According to a calculation of the electrons' pair interaction (RPA screening on LDA's bands), Sn6SbAs7 (R-3) has a Coulomb parameter μ of 0.17.